Q: What does GGA-PBEsol give for polar orthorhombic (Pca21) HfO2 with Si on 6.25% of the cation sites and uncompensated vacancies on 1.56% of the O sites (stress-free, one quasi-random Hf30Si2O63 cell, single domain, axis 1 the long one and 3 along the polarization as counted from fluorite) (remark: not checked against measurements)?
A: The C44 is 85 GPa, the C55 is 62 GPa and the C66 is 103 GPa.

Task: estimate the r²SCAN result for an O atom (bonded to 1 In and 2 Ga; 3.26 Å from the defect) at an O vacancy (charge 0; the missing O was bonded to 2 Ga and 1 Zn; nearest metals Ga at 2.3 Å, Zn at 2.7 Å, Ga at 3.1 Å, Ga at 3.2 Å and Zn at 3.5 Å) in a-InGaZnO4 (remark: not checked against measurements; a learned potential made the glass; includes a lasting rearrangement of the glass; with the core hole its sign may differ).
Answer: O 1s XPS binding energy shift (initial-state approximation) referenced to the mean of all O sites in the defect-free film 0.27 eV and change in the atom's initial-state O 1s binding energy on introducing the defect 0.35 eV

Q: What does r²SCAN on r²SCAN+rVV10 geometries give for a C atom (in C2H3O2; bonded to 2 O and C) of reacted acetic acid (split into C2H3O2 (on Hf) and H (on O)) on HfO2(-111) (monoclinic, hydroxylated, 2.3 terminal OH nm⁻² + 2.3 bridging OH nm⁻²) (adsorbed at an areal density of 0.76/nm²) (remark: other products may be lower; less sure, as electrons probably drifted into a level that the hole pulls down)?
A: The Bader atomic charge q(C) in the core-hole final state, hole charge counted is 0.48 e and the Bader electrons gained by the adsorbate upon core-hole creation (overestimates the charge transfer) is 0.28.

Task: estimate the PBEsol ΔSCF on r²SCAN+rVV10 geometries result for an F atom (bonded to Si of the surface; one of 2 alike) of reacted NF3 (split into FNO (with O from the slab, with no bond to the surface) and 2 × F (on Si)) on am-SiO2 with a surface OH concentration of 4.1 per nm² (adsorbed at an areal density of 0.69/nm²) (remark: its lab check passed, but had no case like this; one small patch, and a learned potential made the glass; the surface is metastable, as it has a lower form; other products may be lower).
Answer: binding energy Eb of the fluorine 1s level with respect to the vacuum level of the surface without adsorbates (calibrated to one measured line) 692.68 eV

Q: What does transition-state theory on r²SCAN+rVV10 give for ZrCl4 adsorbed on clean TiN (100) facet (lateral cell area 1.16 nm², under 10 Pa of gas) (remark: not checked against measurements)?
A: The log10 of the equilibrium fractional coverage by the intact molecule at 250 °C, ignoring reactions is 0.0.

Task: estimate the r²SCAN+rVV10 result for a surface O atom (bonded to Al, and to W of the adsorbate; 0.5 Å above the adsorbate-free surface's top heavy atom) beside the adsorbed product of the step O-H* + WF6 → O-WF5* + HF on hydroxylated α-Al2O3(0001) termination with 15.3 μ-OH/nm² (adsorbed at an areal density of 0.73/nm²) (remark: the product may have lower forms).
Answer: O-Al bond distance 1.97 Å and O–W bond length to the adsorbate 1.78 Å

Task: estimate the transition-state theory on rev-vdW-DF2//r²SCAN+rVV10 result for the reaction H(g) + CH3* → CH2* + H2(g) (abstraction by a radical) at a surface C atom at a step's edge on otherwise H-covered 4H-SiC(0001) with bilayer steps (a neighbouring C bears H, 2.62 nm² cell) (remark: r2SCAN+rVV10 missed its lab check on barriers).
Answer: log10 of the number of barrier crossings per second per free site from the gas at 1 Torr, 1100 °C 5.4 and log10 of the number of barrier crossings per second per free site from the gas at 1 Torr, 1350 °C 5.4

Task: estimate the r²SCAN+rVV10 result for butanethiol adsorbed on Si(110), with one H on each top Si atom (1.25 nm² cell) (remark: not checked against measurements).
Answer: molecular adsorption energy (negative if bound) -0.38 eV

Q: What does r²SCAN+rVV10//rev-vdW-DF2 give for the reaction Ru(CH2CHCH2)(cod)* → Ru(cod)* + CH2CHCH2* on Ru(0001) (cod: 1,5-cyclooctadiene) (remark: the same calculation in rev-vdW-DF2 missed its lab check; the saddle has no imaginary mode on a rigid slab)?
A: The activation barrier relative to the adsorbed reactant is 0.27 eV.

Task: estimate the r²SCAN result for a freestanding nanowire (growth direction [2-1-10], diameter 0.46 nm) of VSi2 [P6_222] (6-atom V2Si4 repeat unit) (remark: magnetic here, unlike the bulk, perhaps spuriously; its moments gain little, and may vanish with more k-points).
Answer: smeared DOS at EF (Fermi level inside the gap) 0.000 states/(eV atom)

Q: What does rev-vdW-DF2 on r²SCAN+rVV10 geometries give for Pb adatom on free-standing graphene with a tetravacancy (one C and its three nearest neighbours removed) (remark: the same calculation in r2SCAN+rVV10 missed its lab check)?
A: The binding energy at the most stable site, relative to the free atom (positive = bound) is 2.06 eV, the relative energy of the permeation transition state (reference: isolated atom) is 0.50 eV, the energy of the most strongly bound site measured from the adatom state on the pristine sheet is -1.59 eV and the transition-state energy for passing through the sheet, relative to an adatom on the pristine sheet is 0.97 eV.

Q: What does r²SCAN give for the Sn-decorated Σ13(510)/[001] STGB in bcc-Mo (on Mo sites, solute coverage 3.95 atoms/nm²)?
A: The d_min(Sn-Mo) is 3.08 Å, the minimum Sn-Sn distance is 3.15 Å, the Sn solute Bader net charge is -0.15 e and the dilation normal to the GB plane relative to the clean GB is 0.23 Å.